Task: estimate the DFT-r2SCAN result for a gallium dopant on a tin site in SnIn3AuSb [No. 25] (1 in 4).
Answer: mean density of states in a window of roughly ±0.4 eV centred on E_F 0.423 states/eV per atom